{"formula": "γ′-TaCo₃", "case": "(111) slab", "xc": "RPBE", "ΔE_H (RPBE) [eV]": -0.77, "ΔE_N (RPBE) [eV]": -1.30, "hydrogen adsorption energy minus nitrogen adsorption energy calculated with the RPBE functional [eV]": 0.536}
{"formula": "Hf4 N5 Na1", "sg": "Immm, no. 71", "case": "(010) slab", "xc": "RPBE", "ΔE_H (RPBE) [eV]": -0.24, "RPBE adsorption energy of OH [eV]": -1.462, "ΔE_H* − ΔE_OH* from RPBE [eV]": 1.22}